Simulation summary

gaseous CoF(NH2), name: amidofluorocobalt by binary-encounter-Bethe (BEB) theory on G0W0 levels//ωB97X-D3(BJ) (remark: not checked against measurements) => electron-impact ionization rate coefficient (Maxwellian electrons, kT = 2 eV) 1.5e-16 m³/s, electron-impact ionization rate coefficient (Maxwellian electrons, kT = 3 eV) 1.2e-15 m³/s, electron-impact ionization rate coefficient (Maxwellian electrons, kT = 5 eV) 8.4e-15 m³/s, electron-impact ionization rate coefficient (Maxwellian electrons, kT = 10 eV) 4.6e-14 m³/s
ZnGaInO4 in P2/m, nitrogen-nitrogen pair (N_O–N_O), Ga and Zn ordered in rows, charge +1, spin 1/2, on the O site with 2 Ga and 2 Zn at a mean 1.99 Å and the O site with 2 Ga and 2 Zn at a mean 1.99 Å, about C2h symmetry by r²SCAN on HSE06 geometries => net spin on all the Ga atoms 0.01 electrons, net spin on all the In atoms 0.00 electrons, net spin on all the N atoms 0.81 electrons, net spin on all the O atoms 0.09 electrons, net spin on all the Zn atoms 0.10 electrons
F on O's site in amorphous In-Zn oxide (In:Zn = 2:1), mean over 3 sites with 2 In + 2 Zn around the defect's anion, Fermi level at the conduction band minimum, against ½F2 and ½O2 by HSE06 hybrid DFT (remark: a learned potential made the glass; not checked against measurements; some sites trap no further electrons) => formation energy (charge +1) -1.53 eV
reaction Ti(CH3CH(CH3)O)4* → Ti(CH3CH(CH3)O)3(CH3C(CH3)O)* + H* on Si-terminated C54-TiSi2(111) precovered with 7.7 CH3 per nm², supercell area of 1.82 nm² by harmonic transition-state theory on rev-vdW-DF2 (remark: this method missed its lab check on clean surfaces' barriers; the surface itself rearranges; an adsorbed state may be short-lived; a lower path may have been missed; may be too fast, as any rise to the separated fragments isn't counted) => log10 of the forward rate constant in s⁻¹ (200 °C) -7.9, log10 of the forward rate constant in s⁻¹ (300 °C) -4.2, log10 of the forward rate constant in s⁻¹ (400 °C) -1.6
decomposition of surface-bound CH3OH to surface-bound CH3O and H on Mo(110) with 6.2 coadsorbed I atoms per nm², supercell area of 1.12 nm² by rev-vdW-DF2 (remark: this method missed its lab check on clean surfaces' barriers; any barrier to entering the layer is left out) => energy of the transition state relative to the gas-phase reactant -0.15 eV
substitutional carbon (C_O) with additional hydrogen near the a-HfO2/a-InGa3Zn2O8 heterointerface, 1.9 Å into the a-InGa3Zn2O8 from interface 1 by HISS (remark: one site in one model; includes a wider rearrangement of the stack; an unsure charge correction; the passivant doesn't stay bonded at the defect; not checked against measurements) => passivation reaction energy (negative if exothermic) exchanging atoms with H2 molecules (Fermi level at mid-gap of amorphous InGa3Zn2O8) -1.84 eV
HfO2/nitrided SiO2/Si(001), model's only Hf atom bonded to four O and one N in the amorphous HfO2 in a stack by PBEsol on HSE06 geometries (remark: atoms' shifts narrowly missed their lab check; one small model of the interface; the frozen core made Hf's shifts 21% too large in test molecules) => initial-state Hf 4f binding-energy shift (relative to the mean line inside the amorphous HfO2) -0.76 eV
argutite (GeO2), cadmium at the germanium position, charge -1, spin 1/2, about D2h symmetry, nucleus: Ge with 6 O at 1.85 to 1.91 Å, 3.45 Å from the atom with the most spin, mean of 4 alike by r²SCAN on HSE06 geometries (remark: the isotropic part lacks core polarization) => isotropic ⁷³Ge hyperfine coupling a 3.10 MHz, axial ⁷³Ge hyperfine coupling b (A∥ = a + 2b) -0.12 MHz
TaN in P-6m2, (10-10) cleavage through a layer of substitutional Re on Ta sites, WC-type structure, 2.95 Re per nm² or 1 per 4 primitive cells of the plane, neutral cell, cut between atomic planes 1.70 Å apart, with N outermost on one side and Ta on the other, with Re in the crystal before cleaving by r2SCAN meta-GGA (remark: r2SCAN probably overstates the clean faces' magnetism) => Bader charge of Re 0.91 e, shortest Re-N distance 2.218 Å, expansion normal to the sheet -0.02 Å
the reaction N(CH3)2* → CH3NCH2* + H* on Si-terminated Mo5Si3(110) by optB88-vdW//rev-vdW-DF2 (remark: not checked against measurements) => reaction energy (each species adsorbed separately) -0.23 eV
freestanding (101)-oriented tetragonal HfO2 (P42/nmc) thin film with a thickness of 5 cation layers, indexed with a = 3.6 Å, b = 3.6 Å, c = 5.2 Å, coverage of 1 NH3 per 45 Å² on each surface by r²SCAN on r²SCAN+rVV10 geometries (remark: not checked against measurements; the bare film is only metastable; it may have no barrier to the lower form; only metastable) => energy change from the bare film (per NH3 taken up, negative if favorable) -1.307 eV
amorphous indium gallium oxide with an atomic In:Ga ratio of 1:1, Ga atom (with a share of the trapped electrons; neighbours O at 1.84, 1.94 and 2.02 Å; nearest metal In at 2.79 Å; 4.09 Å from the defect) at an O vacancy holding one H (charge -1; as H on metal; the missing O was bonded to 1 In and 2 Ga; nearest metals Ga at 1.7 Å, In at 2.0 Å, Ga at 3.0 Å, Ga at 3.5 Å and Ga at 3.5 Å) by r2SCAN meta-GGA (remark: a learned potential made the glass; it may ionize in a larger cell; metals trap two of the electrons, and in HSE06 such forms are almost never as stable as charge +1; includes a lasting rearrangement of the glass) => gain of s electrons in the atom's sphere (relative to the same atom without the defect) 0.12
alpha-Al2O3 in R-3c, nitrogen-vacancy pair (N_O–V_O), net magnetization 0 μB (q = +3), 1 μB (q = +2), metastable geometry for q = +2 by HSE06 hybrid DFT (remark: it has rearranged away from the named sites) => mass-weighted displacement ΔQ between the charge states (+3/+2) 6.13 amu^½ Å, largest displacement of an atom between the charge states (+3/+2) 1.34 Å
monolayer of NbOI2-structured NbOFCl with its F above and its Cl below, initialized with a polar distortion and relaxed by HSE06 on r²SCAN+rVV10 geometries (remark: not checked against measurements; another form is lower than the polar one) => valence band maximum relative to the vacuum above (at 0.62 of the way from X to S) -7.304 eV, conduction band minimum relative to the vacuum above (at Y) -5.715 eV
wurtzite Al0.67Sc0.33N(0001) film sandwiched between Ti-terminated TiN(111) electrodes under short-circuit conditions, 8 cation planes thick, ordered alloy with zigzag chains of the rarer cation, rock-salt TiN strained to fit the film, abrupt single-domain model, polarized from bottom to top, with one added N atom in the layer of cation plane 6 from the bottom, one per 55 Å², neutral cell, planes counted from the interface that the polarization points away from by r²SCAN+rVV10 (remark: not checked against measurements; the electrode is strained by up to 5.6%) => defect-induced band shift relative to the Fermi level in cation plane 1 0.04 eV, defect-induced band shift relative to the Fermi level in cation plane 2 0.20 eV, defect-induced band shift relative to the Fermi level in cation plane 3 0.37 eV, defect-induced band shift relative to the Fermi level in cation plane 4 0.52 eV, defect-induced band shift relative to the Fermi level in cation plane 5 0.56 eV, defect-induced band shift relative to the Fermi level in cation plane 6 0.64 eV
amorphous In-Ga-Zn oxide (In:Ga:Zn = 1:4:1), O atom (neighbours Ga at 1.83 Å (which has 4 O), Ga at 1.85 Å (4 O), In at 2.24 Å (5 O); 2.34 Å from the defect) at an O vacancy (charge +2; the missing O was bonded to 2 Ga and 1 Zn; nearest metals Ga at 2.1 Å, Ga at 2.4 Å, Ga at 2.8 Å, Ga at 3.0 Å and Zn at 3.2 Å) by r2SCAN meta-GGA (remark: not checked against measurements; a learned potential made the glass; without the cell's charged background, about 0.2 eV higher per unit of positive charge; with the core hole its sign may differ) => initial-state O 1s binding-energy shift (relative to its element's mean in the defect-free film) 0.49 eV, initial-state O 1s binding-energy shift (relative to the same atom without the defect) 0.91 eV